First-principles data

According to r²SCAN+rVV10, the reaction Ru(EtCp)2 → Ru(EtCp)* + EtCp* (Ru(EtCp)2 = bis(ethylcyclopentadienyl)ruthenium) on aminated m-HfO2(001) slab carrying bridge-bonded NH2 (3.8 nm⁻²) and bridge-bonded OH (3.8 nm⁻²) (surface cell area 1.06 nm²) (remark: this method missed its lab check on barriers; a lower path may exist; crowded by its periodic images; the slab has a lower form) has an energy barrier with respect to the adsorbed state of 3.23 eV and a saddle-point energy relative to the isolated reactants of 2.24 eV.
At the r²SCAN+rVV10 level, the reaction RuO4 → RuO3* + O* at a full inhibitor layer of methanesulfonic acid (bound by MeSO3H → CH3SO3* + ½ H2; 5.6 per nm²) on clean TiN(100) surface (surface cell area 1.78 nm²) (remark: not checked against measurements; from a constrained structure, not a true saddle; its electronic state is in doubt; the adsorbed precursor is ionized, so this holds only at about one per cell) shows an energy barrier with respect to the adsorbed state of 4.01 eV.